a-InGaZnO₄ (cooling rate 270 K/ps), O atom (of a hydroxyl; neighbours Zn at 1.98 Å (which has 4 O), Zn at 1.99 Å (5 O), In at 2.13 Å (5 O); H at 1.030 Å; 1.03 Å from the defect) at interstitial H (charge +1; as a hydroxyl; nearest metals Zn at 2.4 Å, Zn at 2.5 Å, Zn at 2.6 Å, Ga at 2.6 Å and In at 2.6 Å)
functional: LAK with a full core hole on r2SCAN geometries
remark: such values missed their lab check; a learned potential made the glass
E_onset(with defect) − E_onset(without defect) for the same atom's O K-edge absorption: 2.15 eV
shift of the intensity-weighted mean energy of the O K-edge absorption vs. the same atom with the defect absent: 1.53 eV